{"formula": "GaAl2As2P", "sg": "P3m1", "xc": "PBEsol+D3(BJ)", "remark": "doubtful: it includes the strain energy of another functional's geometry", "ΔE_f [eV atom⁻¹]": -0.4}
{"formula": "ordered Ta0.5Nb0.5Bi", "sg": "Pc", "xc": "r2SCAN meta-GGA", "remark": "doubtful: it includes the strain energy of another functional's geometry", "ΔE_f [eV atom⁻¹]": 0.4}
{"formula": "YNbO4", "sg": "P21", "xc": "GGA-PBE", "remark": "doubtful: it includes the strain energy of another functional's geometry", "ΔE_f [eV atom⁻¹]": -3.1}
{"formula": "PbSn3O4", "sg": "Pmm2", "xc": "PBE+D3(BJ)", "ΔE_f [eV atom⁻¹]": -1.3}
{"formula": "SnHfO3", "sg": "R-3", "case": "two-dimensional (2D) nanosheet, layer number N = 1", "xc": "LAK", "remark": "doubtful: it includes the strain energy of another functional's geometry", "ΔE_f [eV atom⁻¹]": -2.9}
{"formula": "In6Te3SeS2", "case": "sheet", "xc": "MACE-MPA-0 (machine-learned potential)", "ΔE_f [eV atom⁻¹]": -0.4}
{"formula": "GaAlNP", "sg": "P3m1", "xc": "PET-OMat-S (machine-learned potential)", "ΔE_f [eV atom⁻¹]": -0.4}
{"formula": "TaAs", "sg": "I41md", "xc": "TPSS", "remark": "doubtful: it includes the strain energy of another functional's geometry", "ΔE_f [eV atom⁻¹]": -0.5}
{"formula": "PdCuGe4", "sg": "R-3m", "xc": "GGA-PBE", "ΔE_f [eV atom⁻¹]": 0.0}
{"formula": "TaMoS4", "sg": "Pm", "case": "two-dimensional (2D) nanosheet, layer number N = 1", "xc": "MACE-MPA-0 (machine-learned potential)", "remark": "doubtful: it includes the strain energy of another functional's geometry", "ΔE_f [eV atom⁻¹]": -1.0}
{"formula": "orthorhombic MgSiN2", "sg": "Pna21", "xc": "PBEsol+D3", "remark": "doubtful: it includes the strain energy of another functional's geometry", "ΔE_f [eV atom⁻¹]": -1.5}
{"formula": "Pb3Sn2S2Se3", "sg": "R-3m", "xc": "SevenNet-0 (machine-learned potential)", "ΔE_f [eV atom⁻¹]": -0.5}
{"formula": "TaMo2SnS8", "sg": "P-6m2", "xc": "PBE+D3(BJ)", "ΔE_f [eV atom⁻¹]": -0.8}
{"formula": "Hf2TiSnO8", "sg": "P2", "xc": "MACE-MPA-0+D3(BJ) (machine-learned potential)", "ΔE_f [eV atom⁻¹]": -3.1}
{"formula": "GeScBiTe4", "sg": "I-4m2", "xc": "DFT-LDA", "ΔE_f [eV atom⁻¹]": -0.4}
{"formula": "4H-SiC", "sg": "P63mc", "xc": "PBE+D4", "remark": "doubtful: it includes the strain energy of another functional's geometry", "ΔE_f [eV atom⁻¹]": -0.3, "experiment": "formation enthalpy -66.6 kJ/mol, or -0.345 eV/atom (4H)"}